reaction Mo(C6H6)(CO)3* → Mo(cyclo[CCHCHCHCHCH])(CO)3* + H* on Mo(110) precovered with 11.4 H per nm², slab cell with a surface area of 1.75 nm² / harmonic transition-state theory on RPBE//rev-vdW-DF2 (remark: the barrier may be too high, as the path starts above the reactants' lowest state; may be too fast, as any rise to the separated fragments isn't counted) / log10 of the forward rate coefficient in s⁻¹ at 200 °C -9.5 / log10 of the forward rate coefficient in s⁻¹ at 300 °C -5.4 / log10 of the forward rate coefficient in s⁻¹ at 400 °C -2.4 / base-10 logarithm of the reaction probability per incident gas molecule at 300 °C, if not blocked by the layer -10.6